First-principles data

C15H12ClN5O (space group P21); r²SCAN+rVV10; hole effective mass along a 2.5 m₀; hole effective mass along the b axis 40 m₀; hole effective mass mh* normal to the (001) plane 47 m₀